DFT results

HSE06 predicts that monoclinic K3Cu2InF9 in C2/m, monoclinic has a maximum absolute local magnetic moment on Cu (atomic-sphere integration) of 0.44 Bohr magnetons.
r2SCAN+rVV10 predicts that monoclinic C12H8Cl2N2 in P21/c, monoclinic has a stiffness matrix element C46 of 2.0 GPa.